Computed values

- Mn₃Ni₂O₈ (space group C2/m, No. 12), temperature: 300: Boltzmann equation in PET-OMat, on a structure that the potential relaxed and DFT didn't (remark: without scattering by spins) Tr(κ_L)/3 at 300 K (BTE, ML interatomic potential) 21.47 W m-1 K-1, lattice thermal conductivity along the most conductive direction at 300 K from the Boltzmann transport equation with a machine-learned potential 25.99 W m-1 K-1, lattice contribution to the thermal conductivity at 300 K, minimized over direction (Boltzmann equation, ML interatomic potential) 13.44 W m-1 K-1, max-to-min anisotropy ratio of the phonon thermal conductivity at 300 K from BTE calculations with a machine-learned force field 1.93, direction-averaged LTC in the isotopically pure limit at 300 K (MLP-based phonon BTE) 21.74 W m-1 K-1, lattice thermal conductivity along the a axis at 300 K from the Boltzmann transport equation with a machine learning interatomic potential 13.50 W m-1 K-1
- MgAlCrO4 (space group Imma), temperature: 300: Boltzmann equation in PET-OMat, on a structure that the potential relaxed and DFT didn't (remark: without scattering by spins) Tr(κ_L)/3 at 300 K (BTE, ML interatomic potential) 35.13 W m-1 K-1, lattice thermal conductivity along the most conductive direction at 300 K from the Boltzmann transport equation with a machine-learned potential 37.95 W m-1 K-1, lattice contribution to the thermal conductivity at 300 K, minimized over direction (Boltzmann equation, ML interatomic potential) 30.36 W m-1 K-1, max-to-min anisotropy ratio of the phonon thermal conductivity at 300 K from BTE calculations with a machine-learned force field 1.25, direction-averaged LTC in the isotopically pure limit at 300 K (MLP-based phonon BTE) 35.66 W m-1 K-1, lattice thermal conductivity along the a axis at 300 K from the Boltzmann transport equation with a machine learning interatomic potential 30.36 W m-1 K-1
- orthorhombic TiY₂O₅ (space group Pnma, No. 62), temperature: 300: Boltzmann equation in PET-MAD, on a structure that the potential relaxed and DFT didn't Tr(κ_L)/3 at 300 K (BTE, ML interatomic potential) 6.73 W m-1 K-1, lattice thermal conductivity along the most conductive direction at 300 K from the Boltzmann transport equation with a machine-learned potential 9.87 W m-1 K-1, lattice contribution to the thermal conductivity at 300 K, minimized over direction (Boltzmann equation, ML interatomic potential) 4.18 W m-1 K-1, max-to-min anisotropy ratio of the phonon thermal conductivity at 300 K from BTE calculations with a machine-learned force field 2.36, direction-averaged LTC in the isotopically pure limit at 300 K (MLP-based phonon BTE) 6.74 W m-1 K-1, avg. phonon linewidth/frequency (300 K, BTE, ML potential) 2.03 %
- farringtonite (Mg₃P₂O₈), temperature: 300: Boltzmann equation in PET-MAD, on a structure that the potential relaxed and DFT didn't Tr(κ_L)/3 at 300 K (BTE, ML interatomic potential) 7.23 W m-1 K-1, lattice thermal conductivity along the most conductive direction at 300 K from the Boltzmann transport equation with a machine-learned potential 9.39 W m-1 K-1, lattice contribution to the thermal conductivity at 300 K, minimized over direction (Boltzmann equation, ML interatomic potential) 5.68 W m-1 K-1, max-to-min anisotropy ratio of the phonon thermal conductivity at 300 K from BTE calculations with a machine-learned force field 1.65, direction-averaged LTC in the isotopically pure limit at 300 K (MLP-based phonon BTE) 7.28 W m-1 K-1, avg. phonon linewidth/frequency (300 K, BTE, ML potential) 1.45 %
- CdAg₂SiS₄ (space group I4̄, No. 82), temperature: 300: Boltzmann equation in PET-MAD, on a structure that the potential relaxed and DFT didn't Tr(κ_L)/3 at 300 K (BTE, ML interatomic potential) 0.50 W m-1 K-1, lattice thermal conductivity along the most conductive direction at 300 K from the Boltzmann transport equation with a machine-learned potential 0.52 W m-1 K-1, lattice contribution to the thermal conductivity at 300 K, minimized over direction (Boltzmann equation, ML interatomic potential) 0.46 W m-1 K-1, max-to-min anisotropy ratio of the phonon thermal conductivity at 300 K from BTE calculations with a machine-learned force field 1.12, direction-averaged LTC in the isotopically pure limit at 300 K (MLP-based phonon BTE) 0.51 W m-1 K-1, avg. phonon linewidth/frequency (300 K, BTE, ML potential) 6.65 %
- PbS₂ (space group Fd3̄m, No. 227), temperature: 300: Boltzmann equation in PET-MAD, on a structure that the potential relaxed and DFT didn't Tr(κ_L)/3 at 300 K (BTE, ML interatomic potential) 2.87 W m-1 K-1, lattice thermal conductivity along the most conductive direction at 300 K from the Boltzmann transport equation with a machine-learned potential 2.87 W m-1 K-1, lattice contribution to the thermal conductivity at 300 K, minimized over direction (Boltzmann equation, ML interatomic potential) 2.87 W m-1 K-1, max-to-min anisotropy ratio of the phonon thermal conductivity at 300 K from BTE calculations with a machine-learned force field 1.00, direction-averaged LTC in the isotopically pure limit at 300 K (MLP-based phonon BTE) 2.88 W m-1 K-1, avg. phonon linewidth/frequency (300 K, BTE, ML potential) 3.65 %
- ZnS (space group F4̄3m, No. 216), temperature: 300: Boltzmann equation in PET-MAD, on a structure that the potential relaxed and DFT didn't Tr(κ_L)/3 at 300 K (BTE, ML interatomic potential) 43.45 W m-1 K-1, lattice thermal conductivity along the most conductive direction at 300 K from the Boltzmann transport equation with a machine-learned potential 43.45 W m-1 K-1, lattice contribution to the thermal conductivity at 300 K, minimized over direction (Boltzmann equation, ML interatomic potential) 43.45 W m-1 K-1, max-to-min anisotropy ratio of the phonon thermal conductivity at 300 K from BTE calculations with a machine-learned force field 1.00, direction-averaged LTC in the isotopically pure limit at 300 K (MLP-based phonon BTE) 49.45 W m-1 K-1, avg. phonon linewidth/frequency (300 K, BTE, ML potential) 1.84 % [lab value: thermal conductivity 26.4 W/(m K) (zincblende, 273 K, natural mineral)]
- Ni₄Li₃SbO₈ (space group C2/m, No. 12), temperature: 300: Boltzmann equation in PET-OMat, on a structure that the potential relaxed and DFT didn't (remark: without scattering by spins) Tr(κ_L)/3 at 300 K (BTE, ML interatomic potential) 3.53 W m-1 K-1, lattice thermal conductivity along the most conductive direction at 300 K from the Boltzmann transport equation with a machine-learned potential 4.09 W m-1 K-1, lattice contribution to the thermal conductivity at 300 K, minimized over direction (Boltzmann equation, ML interatomic potential) 2.89 W m-1 K-1, max-to-min anisotropy ratio of the phonon thermal conductivity at 300 K from BTE calculations with a machine-learned force field 1.42, direction-averaged LTC in the isotopically pure limit at 300 K (MLP-based phonon BTE) 3.55 W m-1 K-1, lattice thermal conductivity along the a axis at 300 K from the Boltzmann transport equation with a machine learning interatomic potential 3.28 W m-1 K-1